At the HSE06-D3(BJ) on r2SCAN+rVV10 geometries level, a parallel bilayer of HfSe2 on GaSe midway between AbbA BcA and AbbA CaB stacking (stacking written from the bottom layer up, anion sites capitalized, lattice mismatch fully accommodated by strain) (remark: not checked against measurements) shows a potential step (top vacuum minus bottom vacuum) of -12.5 mV. According to HSE06-D3(BJ) on r2SCAN+rVV10 geometries, a parallel bilayer of boron phosphide on WS2 midway between AbA Bc and AbA Ca stacking (stacking written from the bottom layer up, anion sites capitalized, lattice mismatch fully accommodated by strain) (remark: not checked against measurements) has a potential step (top vacuum minus bottom vacuum) of 107.8 mV. At the optB86b-vdW level, parallel-stacked bilayer InSe in the AbbA BccB configuration (+1% equibiaxial strain, bottom-up stacking notation, uppercase anions) (remark: not checked against measurements) shows a potential step (top vacuum minus bottom vacuum) of -4.5 mV, a wavenumber of the rigid-layer shear mode of 13.6 cm⁻¹, a LB mode frequency (rigid-layer approximation) of 23.6 cm⁻¹ and an avg. ESP at upper-layer atoms minus avg. ESP at lower-layer atoms of -5.3 mV. At the rev-vdW-DF2 level, an antiparallel bilayer of HfS2 on ZrS2 in AbC BaC stacking (sites lettered from the bottom, anions in capitals, strained to a common lattice) (remark: not checked against measurements) shows a potential step (top vacuum minus bottom vacuum) of -25.3 mV, a wavenumber of the rigid-layer shear mode of 14.7 cm⁻¹ and a LB mode frequency (rigid-layer approximation) of 35.8 cm⁻¹. At the rev-vdW-DF2 level, an antiparallel bilayer of CdBr2 on InSe midway between AbbA BaC and AbbA CbA stacking (stacking written from the bottom layer up, anion sites capitalized, lattice mismatch fully accommodated by strain) (remark: not checked against measurements) shows a potential step (top vacuum minus bottom vacuum) of 54.5 mV. According to optB86b-vdW, a bilayer of α-In2Se3-type In2S3 (fourfold side down) in AbBcA AcCbA stacking (stacking listed bottom to top, anions in uppercase) (remark: not checked against measurements; rough, as the gap is nearly or fully closed; a layer's own planes slip at some shifts, so it may keep its form only by symmetry) has a potential step (top vacuum minus bottom vacuum) of -2568.1 mV. According to HSE06-D3(BJ) on r2SCAN+rVV10 geometries, 3L-MoS2 in the AbA-BcB-AbA configuration (stacking listed bottom to top, anions in uppercase) (remark: not checked against measurements) has a potential step (top vacuum minus bottom vacuum) of 0.0 mV and a vertical electric polarisation P_2D (upwards taken as positive) of 0.000 pC/m. At the rev-vdW-DF2 level, an antiparallel bilayer of PtSe2 on HfS2 in AbC CbA stacking (stacking written from the bottom layer up, anion sites capitalized, lattice mismatch fully accommodated by strain) (remark: not checked against measurements) shows a potential step (top vacuum minus bottom vacuum) of 155.7 mV. At the optB86b-vdW level, a bilayer of H-MoSTe (S-Mo-Te from the bottom) on WSe2 in AbA BcB stacking (stacking written from the bottom layer up, anion sites capitalized, lattice mismatch fully accommodated by strain) (remark: not checked against measurements) shows a potential step (top vacuum minus bottom vacuum) of 1258.8 mV, a wavenumber of the rigid-layer shear mode of 18.0 cm⁻¹ and a LB mode frequency (rigid-layer approximation) of 28.6 cm⁻¹. At the optB86b-vdW level, an AbA BaB-stacked van der Waals heterostructure of monolayer WSSe (Se-W-S, Se side down) on monolayer MoSe2 (stacking written from the bottom layer up, anion sites capitalized, lattice mismatch fully accommodated by strain) (remark: not checked against measurements) shows a potential step (top vacuum minus bottom vacuum) of -680.9 mV, a wavenumber of the rigid-layer shear mode of 17.5 cm⁻¹ and a LB mode frequency (rigid-layer approximation) of 29.2 cm⁻¹. At the rev-vdW-DF2 level, a parallel bilayer of HfS2 on GaS in AbbA AbC stacking (sites lettered from the bottom, anions in capitals, strained to a common lattice) (remark: not checked against measurements) shows a potential step (top vacuum minus bottom vacuum) of -132.2 mV. At the rev-vdW-DF2 level, an antiparallel bilayer of CdI2-type ZnCl2 on H-MoTe2 in AbA BaC stacking (stacking written from the bottom layer up, anion sites capitalized, lattice mismatch fully accommodated by strain) (remark: not checked against measurements) shows a potential step (top vacuum minus bottom vacuum) of 124.1 mV, a wavenumber of the rigid-layer shear mode of 15.3 cm⁻¹ and a LB mode frequency (rigid-layer approximation) of 30.6 cm⁻¹.